Simulation summary

1. B20 CoGe (P213), (001) surface, 9.3 Å film: DFT-LDA surface energy 1.70 J/m2